First-principles data

- Be₂SrK₂F₈ [R-3m, no. 166]: r2SCAN volumetric mass density 3.28 g cm⁻³, energy above the lowest-energy combination of other phases 0 meV atom⁻¹, cohesive energy 5.00 eV/atom
- Zn₂BaO₃ [Immm, no. 71]: derived from r2SCAN and from AFQMC on cohesion (with the RPA's size correction) E_coh/V (AFQMC) 0.3192 eV/Å³
- (10-11)-oriented NiCo surface [P-6m2, no. 187]: r2SCAN surface energy 2.49 J/m²
- Th₃CaN₄ [Pm-3m, no. 221]: r2SCAN+rVV10 V/N 16.7 Å³/atom